{"formula": "4H-SiC", "case": "Zr_C, 4H, C(k) site, q = +2, off-center Zr, no phonon-carrier scattering, n_def = 1×10²⁰ cm⁻³", "xc": "r2SCAN + T-matrix and Boltzmann transport", "remark": "this method missed its lab check on dopants that give free carriers; the defect's scattering is probably a little low", "mean phonon-defect scattering rate from the force-constant change alone (2 THz) [ns⁻¹]": 0.63, "mean phonon-defect scattering rate from the force-constant change alone (3 THz) [ns⁻¹]": 4.1, "mean phonon-defect scattering rate from the force-constant change alone (4 THz) [ns⁻¹]": 29, "mean phonon-defect scattering rate from the force-constant change alone (6 THz) [ns⁻¹]": 140, "mean phonon-defect scattering rate from the force-constant change alone (8 THz) [ns⁻¹]": 190, "mean phonon-defect scattering rate from the force-constant change alone (12 THz) [ns⁻¹]": 230}
{"formula": "GaInZnO₄", "sg": "R3m", "case": "Mg_In, ordered cell, defect charge +1, defect density 1e20 cm⁻³, scattering by free carriers not included", "xc": "HSE06 (partly with r2SCAN force constants) + T-matrix and Boltzmann transport", "remark": "the same calculation in r2SCAN missed its lab check on dopants that give free carriers; the defect's scattering is probably a little low; the real, disordered material conducts heat much less well", "mean phonon-defect scattering rate from the force-constant change alone (0.5 THz) [ns⁻¹]": 0.056, "mean phonon-defect scattering rate from the force-constant change alone (1 THz) [ns⁻¹]": 0.91, "mean phonon-defect scattering rate from the force-constant change alone (1.5 THz) [ns⁻¹]": 5.6, "mean phonon-defect scattering rate from the force-constant change alone (2 THz) [ns⁻¹]": 16, "mean phonon-defect scattering rate from the force-constant change alone (3 THz) [ns⁻¹]": 62, "mean phonon-defect scattering rate from the force-constant change alone (4 THz) [ns⁻¹]": 100}
{"formula": "beta-Ga₂O₃", "sg": "C2/m", "case": "Y_Ga, octahedral Ga position, charge q = 0, defect density 1e20 cm⁻³", "xc": "PBEsol (partly with r2SCAN force constants) + T-matrix and Boltzmann transport", "remark": "the same calculation in r2SCAN missed its lab check; the longest shear waves are probably too slow", "mean phonon-defect scattering rate from the force-constant change alone (1 THz) [ns⁻¹]": 0.40}
{"formula": "zinc blende Ge₀.₅Si₀.₅", "case": "Hᵢ, ordered cell, defect charge +1, defect density 1e20 cm⁻³, scattering by free carriers not included", "xc": "PBEsol (partly with r2SCAN force constants) + T-matrix and Boltzmann transport", "remark": "the same calculation in r2SCAN missed its lab check on dopants that give free carriers; the real, disordered material conducts heat much less well; rough, as an atom is too loosely held to be harmonic", "mean phonon-defect scattering rate from the force-constant change alone (0.5 THz) [ns⁻¹]": 0.0032, "mean phonon-defect scattering rate from the force-constant change alone (1 THz) [ns⁻¹]": 0.067, "mean phonon-defect scattering rate from the force-constant change alone (1.5 THz) [ns⁻¹]": 1.4, "mean phonon-defect scattering rate from the force-constant change alone (2 THz) [ns⁻¹]": 94, "mean phonon-defect scattering rate from the force-constant change alone (3 THz) [ns⁻¹]": 34, "mean phonon-defect scattering rate from the force-constant change alone (4 THz) [ns⁻¹]": 17}